Calculated properties

## W2Ta (P-3m1)
PET-MAD-S 1.6 (machine-learned potential) results
formation energy per atom: -0.07 eV atom⁻¹

## Pb4HfTiSn2O12 (I4mm)
LAK results
remark: doubtful: it includes the strain energy of another functional's geometry
formation energy per atom: -2.27 eV atom⁻¹

## TiTaGe2Si2 (C2)
PET-OMAD-S (machine-learned potential) results
formation energy per atom: -0.51 eV atom⁻¹

## MnBi2Se2Te2 (R-3m)
GGA-PBE results
remark: doubtful: it includes the strain energy of another functional's geometry
formation energy per atom: -0.24 eV atom⁻¹

## PdNiSi2 (P4mm)
PET-OMat-S (machine-learned potential) results
formation energy per atom: -0.43 eV atom⁻¹

## Co3PdGeSi3 (R3)
RPBE results
remark: doubtful: it includes the strain energy of another functional's geometry
formation energy per atom: -0.31 eV atom⁻¹

## sodium tetrasulfide (I-42d)
SevenNet-0 (machine-learned potential) results
formation energy per atom: -0.57 eV atom⁻¹
expt.: formation enthalpy = -49.2 kcal/mol, or -0.711 eV/atom (298 K)

## Pt4Tl2P3I3 (P3m1)
GGA-PBEsol results
formation energy per atom: -0.27 eV atom⁻¹